Simulation summary

RPBE run on bcc Mo(110) / ThSi2-type LaSi2(100) junction, stacking from bottom to top, 26:3 coincidence cell, strain ≤ 1.4%, close-packed rows rotated by 7° from one crystal to the next (remark: the same calculation in r2SCAN missed its lab check; an idealized interface; a layer is distorted or partly rebuilt; a lower structure may exist) finished: W_ad of the Mo/LaSi₂ interface with Mo below = 2.41 J/m²